Computed values

Q: What does r2SCAN meta-GGA give for a 2D form of cobalt chloride (CoCl2) (in-plane uniaxial ε = +1%, ⊥ shortest lattice translation)?
A: The magnetic moment is 1.00 μB/atom.

Q: What does LDA (VWN) give for orthorhombic manganese cobalt silicide (MnCoSi) [No. 62]?
A: The magnetic moment is 0.79 μB/atom.